First-principles data

| formula | case | functional | remark | ionization energy [eV] |
|---|---|---|---|---|
| W3Se5Te | 2D sheet | vdW-DF-cx | doubtful | 5.04 |
| PbSe | 2D sheet | r2SCAN | - | 4.60 |
| Ge2S3Se | 2D sheet, with the lattice vectors of Sn2S3Se | LAK | doubtful | 6.86 |
| SnO | 2D sheet, -1.5% uniaxial strain along the shortest lattice vector | PBEsol | - | 5.52 |
| Pb2SSe | 2D sheet, in-plane uniaxial ε = +2%, ⊥ shortest lattice translation, other dimensions kept constant | r2SCAN | doubtful | 4.63 |
| ZrS2 | sheet, +2% uniaxial strain along a shortest lattice vector | r2SCAN+rVV10 | - | 6.80 |
| GaInS2 | 2D sheet | LDA | doubtful | 6.71 |
| ZrSeTe | sheet | HSE06 | doubtful | 6.09 |
| GeSe | sheet | LDA | - | 4.62 |
| Sb2SeTe2 | sheet | PBE+D3(BJ) | doubtful | 5.45 |
| LaTe2I2 | sheet, on the lattice of HfTe2I2 | r2SCAN | - | 5.65 |
| Ga6TeSe2S3 | sheet, +0.8% uniaxial strain along a shortest lattice vector | HSE06@PBE | doubtful | 6.50 |